DFT results

With r²SCAN, we obtain for Zr2Ta3Cr (R-3m) (on the lattice of Zr2V3Cr) an electronic DOS in a window of about ±0.2 eV centered on the Fermi energy of 1.129 states/eV per atom.
With PBEsol, we obtain for Hf3Mo2C2N3 (R3m) (at 7.5 GPa) an electronic DOS in a window of about ±0.2 eV centered on the Fermi energy of 0.452 states/eV per atom.